First-principles data

- SrCa5S6 in C2/m: HSE06 calculated minimum vertical gap between the valence and conduction bands 4.03 eV, calculated band gap including spin-orbit coupling 3.39 eV
- C7H6O4N3S2Cl in P1: HSE06 calculated minimum vertical gap between the valence and conduction bands 4.52 eV, calculated band gap including spin-orbit coupling 4.47 eV
- Na4Ru(NO2)6·H2O in C2/c: r²SCAN calculated minimum vertical gap between the valence and conduction bands 2.59 eV
- OsSi2 in Cmce: HSE06 calculated minimum vertical gap between the valence and conduction bands 1.56 eV, calculated band gap including spin-orbit coupling 1.40 eV, calculated lowest direct energy gap with spin–orbit effects 1.50 eV [experimental value: band gap 1.4 eV (orthorhombic)]